First-principles data

Calculations on the (010) surface of Gd2Ni8P (space group Amm2) with r2SCAN yield a surface energy of 1.75 J/m².
Calculations on ThOs2B2 (space group Fddd, orthorhombic) with r2SCAN yield a calculated band gap of 0.00 eV.